Compound; Space group; Theory; Remark; Result
C16H11NO; P-1; r²SCAN+rVV10; -; calculated minimum direct energy gap 2.27 eV
CaYCuS3; Pnma; DFT (r2SCAN); -; "electron m* (∥ b) 0.34 mₑ; effective electron mass in the a direction 1.0 mₑ; c-axis electron effective mass 2.7 mₑ"
Gd4NCl5; C2/m; DFT (r2SCAN); -; valence-band separation E_v1 − E_v2 within the VBM spin channel 0.06 eV
Hf3V2Ga6; Pmmn; DFT (r2SCAN); -; electronic DOS at the Fermi energy 0.41 per eV per atom
TlFe2Br6; C2; r²SCAN+U+rVV10; -; net magnetization 0.00 μB per atom
KMg4Sb3; P4/mmm; hybrid DFT (HSE06); -; "calculated minimum direct energy gap 1.53 eV; calculated SOC-corrected band gap 1.10 eV; calculated E_g^dir (with SOC) 1.38 eV"
Ta4RuC2; Cmcm; DFT (r2SCAN); -; "mean Bader charge on tantalum atoms 1.44 e; mean Bader charge on ruthenium atoms -1.67 e; mean Bader charge on carbon atoms -2.04 e"
ZrNiIn5; P4/mmm; DFT (r2SCAN); -; "reflectance dip wavelength 610 nm; reflectivity at the dip wavelength 55 %"
La2PdPt2; Immm; DFT (r2SCAN); -; "reflectivity (450 nm) 43 %; reflectivity (550 nm) 45 %; reflectivity (633 nm) 44 %; reflectivity (650 nm) 45 %"
Y2AsTe; P63/mmc; r²SCAN+rVV10; -; "plasma frequency 3.46 eV; RMS Fermi velocity 5.31 ×10⁵ m/s; ρ_0λ product 22.2 ×10⁻¹⁶ Ω m²; lowest free-carrier plasma energy 1.22 eV; plasma frequency along the direction where it is highest 4.15 eV; electrical resistivity times electron mean free path (ρ·λ) for transport along the best axis 15.6 ×10⁻¹⁶ Ω m²"
Nb12Sn3Sb; Pmmm; DFT (r2SCAN); -; "closest Nb–Nb contact distance 2.61 angstrom; minimum niobium–antimony bond distance d_min 2.95 angstrom; minimum niobium–tin bond distance d_min 2.96 angstrom"
CsVPS5; P-1; r²SCAN+rVV10; -; "energy above the ground-state hull 7 meV/atom; cohesive energy 4.01 eV atom⁻¹; volumetric mass density 3.03 g/cm³"
Sr2CeCu2Se5; C2/m; DFT (r2SCAN); -; "mean Bader charge on strontium atoms 1.54 e; mean Bader charge on cerium atoms 1.80 e; mean Bader charge on copper atoms 0.36 e; mean Bader charge on selenium atoms -1.12 e"
YMgInSe3; Cmcm; r²SCAN+rVV10; -; "electron m* (∥ b) 0.52 mₑ; effective electron mass in the a direction 0.59 mₑ; c-axis electron effective mass 0.68 mₑ"
YNi2Ge2; I4/mmm; DFT (r2SCAN); metallic, and in good metals electrons carry most of the heat; "electronic thermal conductivity LσT at 300 K (Wiedemann–Franz) 33 W m⁻¹ K⁻¹; Pugh ratio (K/G) 2.34; speed of longitudinal sound waves 5.27 km s⁻¹; transverse wave speed c_T 2.75 km s⁻¹; average sound speed v_avg 3.07 km s⁻¹; characteristic Debye temperature Θ 364 K; κ_min 0.95 W m⁻¹ K⁻¹"
ZnMnGeO4; Pnma; hybrid DFT (HSE06); -; calculated energy band gap 2.80 eV